[HISS] C replacing O near the interface of an amorphous HfO2 layer on amorphous In3GaZn2O8, 6.4 Å into the a-In3GaZn2O8 from interface 2 (remark: one site in one model; the glass itself may hold the carrier; includes a wider rearrangement of the stack; the same calculation in HSE06 missed its lab check): (+6/+4) charge transition level above the VBM of amorphous In3GaZn2O8 = 2.71 eV